r2SCAN + spin-orbit coupling gives orthorhombic La3Rh4Ge4 [Immm, no. 71] (relaxed using the r2SCAN functional, a the shortest axis and c the longest) a mean Fermi velocity v_F of 3.72 ×10⁵ m/s.
r2SCAN predicts that tetragonal CaCu9Cd2 [P4/mbm, no. 127] (relaxed using the r2SCAN functional) has a mean Fermi velocity v_F of 7.37 ×10⁵ m/s.